* Al3InPAsSb2 in Amm2, fixed Al3GaPAsSb2 cell: DFT-PBEsol (remark: without LO-TO splitting) maximum zone-center phonon frequency (no LO-TO splitting) 410 1/cm
* zinc(II) iodide (ZnI2) in P-3m1: BEEF-vdW (remark: without LO-TO splitting) maximum zone-center phonon frequency (no LO-TO splitting) 147 1/cm